First-principles data

When an O atom (bonded to 1 In, 1 Ga and 1 Zn; to 2 Ga and 1 Zn without the defect; 2.72 Å from the defect) at an O vacancy holding one H (charge +1; as H on metal; the missing O was bonded to 1 In, 1 Ga and 1 Zn; nearest metals In at 1.7 Å, Ga at 2.1 Å, Zn at 2.2 Å, Zn at 2.8 Å and Ga at 3.0 Å) in non-crystalline InGaZnO4 formed by cooling at 3 kelvin per picosecond is calculated with r2SCAN (remark: such values missed their lab check; a learned potential made the glass), the nuclear quadrupole coupling constant C_Q of ¹⁷O is 5.32 MHz and the electric-field-gradient (EFG) asymmetry η is 0.24.